With DFT-r2SCAN, we obtain for the (103) surface of tetragonal V3WRe5Al in #139 a surface formation energy of 3.63 J/m².